Simulation summary

When a nonpolar o-phase (Pbcn) HfO$_{2}$ (111) film with 5 layers of metal ions and vacuum on both sides (top and bottom surfaces each with 4 H$_{2}$O added per 48 Å², Miller indices of the 4.9 × 5.7 × 5.2 Å cell) is calculated with r²SCAN+rVV10 (remark: not checked against measurements), the surface stress f$_{xx}$ (x along the 7.15 Å cell edge, tensile > 0) is 0.09 N/m, the τ$_{⊥}$ (surface stress normal to the 7.15 Å cell edge, tension positive) is 0.15 N/m and the unsigned shear surface stress along the cell's 7.15 Å side is 0.26 N/m.